Q: What does r²SCAN+rVV10 give for the reaction F* + Hf(NMe2)4 → NMe2* + HfF(NMe2)3 (Hf(NMe2)4 = tetrakis(dimethylamido)hafnium) on HfO2 (amorphous, 6.7 surface F per nm²) (1.19 nm² cell) (remark: crowded by its periodic images; one patch of a glass that a learned potential made; the slab has a lower form)?
A: The dTS(Hf–F) of the bond formed in the reaction is 2.08 Å, the dTS(N–Hf) of the bond formed in the reaction is 2.12 Å, the Hf–N separation at the saddle point for the bond that breaks is 3.01 Å and the lower bound on the imaginary frequency along the reaction coordinate at the transition state is 61 cm⁻¹.

Q: What does r²SCAN+rVV10 give for the reaction F* + Hf(NEtMe)4 → NEtMe* + HfF(NEtMe)3 (Hf(NEtMe)4 = tetrakis(ethylmethylamido)hafnium) on SiO2 (amorphous, 4.1 surface F per nm²) (1.45 nm² cell) (remark: one patch of a glass that a learned potential made; the slab has a lower form)?
A: The dTS(Hf–F) of the bond formed in the reaction is 2.08 Å, the dTS(N–Si) of the bond formed in the reaction is 1.79 Å, the F–Si separation at the saddle point for the bond that breaks is 2.15 Å, the Hf–N separation at the saddle point for the bond that breaks is 2.52 Å, the lower bound on the imaginary frequency along the reaction coordinate at the transition state is 49 cm⁻¹ and the ΔZPE‡ relative to the separated reactants is 0.13 eV.

Task: estimate the r²SCAN+rVV10 result for the reaction F* + Hf(NEtMe)4 → NEtMe* + HfF(NEtMe)3 (Hf(NEtMe)4 = tetrakis(ethylmethylamido)hafnium) on TiN(111), with a full layer of F in the places of the next N (0.93 nm² cell) (remark: a structure isn't fully relaxed; crowded by its periodic images).
Answer: dTS(Hf–F) of the bond formed in the reaction 2.05 Å, dTS(N–Ti) of the bond formed in the reaction 2.07 Å, Hf–N separation at the saddle point for the bond that breaks 3.29 Å, smallest of the 3 scissile fluorine–titanium bond distances at the transition state 2.16 Å, longest of the 3 scissile F–Ti bond lengths in the TS geometry 3.68 Å and lower bound on the imaginary frequency along the reaction coordinate at the transition state 23 cm⁻¹